{"compound": "TaNiAu", "space_group": "C2/m", "method": "r²SCAN", "bulk modulus [GPa]": 213}